First-principles data

- atomistic model 4 of SiO2 on the (001) surface of silicon, Si dangling bond (backed by three Si, a centre of the Pb family) (charge 0; spin moment 1 μB; 1.3 Å into the Si from the interface; nearest its centre are Si at 0.0 Å, Si at 2.3 Å and Si at 2.3 Å) in a stack: PBEsol on HSE06 geometries (remark: atoms' shifts narrowly missed their lab check; one small model of the interface) initial-state Si 2p BE with the defect minus that without it, for one atom 0.0 Å from the defect center 0.28 eV, defect-induced ΔEB(Si 2p) (initial state, averaged over 3 atoms 2.3 Å from the defect center) 0.04 eV, initial-state O 1s BE with the defect minus that without it, for one atom 3.2 Å from the defect center 0.02 eV, initial-state O 1s BE with the defect minus that without it, for one atom 3.3 Å from the defect center 0.01 eV, initial-state O 1s BE with the defect minus that without it, for one atom 3.4 Å from the defect center 0.01 eV, initial-state O 1s BE with the defect minus that without it, for one atom 3.7 Å from the defect center 0.02 eV